First-principles data

compound, symmetry, case, functional, remark, "final-state energy EFS for N2 dissociation (adjacent fragments, RPBE) [eV]"
ZrTc2Sb, Fm-3m, (110) surface, RPBE, "on (110), nearest to Zr", -0.44